DFT results

According to HSE06+D3(BJ), a neutral Cl vacancy in TiClI2 (space group Cmcm) (32-atom cell) has a theoretical max. energy gap near EF of 0.770 eV, a theoretical energy gap between occupied and unoccupied states of 0.770 eV, a net spin magnetisation per cell of 7 μB and a largest local magnetic moment (spin contribution) of 0.902 μB.